Calculations on a neutral O-site vacancy (site 2 of 4) in ordered Hf0.5Ti0.5O2 (Pc, No. 7) (24-atom supercell) with GGA-PBE yield an average outward movement of the atoms coordinating the defect site of 0.003 Å and a greatest distance moved by any host atom of 0.114 Å. Calculations on the (110) surface of L10 NiFe (P4/mmm) (8.7 Å film) with WC (remark: doubtful: it includes the strain energy of another functional's geometry) yield a surface energy σ of 2.75 J/m^2. With PBE+D3(BJ), we obtain for an atomically thin sheet of CuI (P3m1, No. 156) (number of layers: 1) a VBM depth below vacuum of 4.70 eV. Measurements on CuI (F-43m) find an ionisation energy of 6 eV (photoemission threshold). With MACE-MPA-0 (machine-learned potential), we obtain for BaSrLaRuO6 (R3, No. 146) a ΔHf of -2.51 eV/atom. With LAK, we obtain for a neutral P-on-Al antisite (next to 1 P and 3 Sb) in Al2PSb (R3m) (28-atom cell, from the pure elements) (remark: doubtful: it includes the strain energy of another functional's geometry) a formation enthalpy of 2.14 eV. With HSEsol, we obtain for a (11-20) slab of Cd2HgSeTe2 (P3m1, No. 156) (film thickness 4.5 Å) an electron affinity (EA) of 3.43 eV. With DFT-LDA, we obtain for a (010) slab of ordered In0.5Ga0.5Sb (Cm, No. 8) (film thickness 11.4 Å) (remark: doubtful: it includes the strain energy of another functional's geometry) a surface energy σ of 0.48 J/m^2. Calculations on C substituting for N in Ca2AuN (P21/m, No. 11) (1 out of 8) with PBEsol+D3 (remark: doubtful: it includes the strain energy of another functional's geometry) yield an energy of substitution of 4.36 eV. With revPBE+D3(BJ), we obtain for the (100) surface of In3PAsSb (Imm2) (6.5 Å film) an electron affinity (EA) of 4.22 eV. With GGA-PBEsol, we obtain for Ti3Se4 (P63/m) an electronic density of states near the Fermi level (within about 0.4 eV) of 0.555 states/eV per atom. Calculations on Mg2PBr (P-6m2) with PET-OMAD-S (machine-learned potential) yield an atomic volume of 24.2 Å³/atom. Calculations on Mg2BiSb3O12 (Cmm2) with r²SCAN+D3(BJ) yield an electron effective mass of 0.31 mₑ.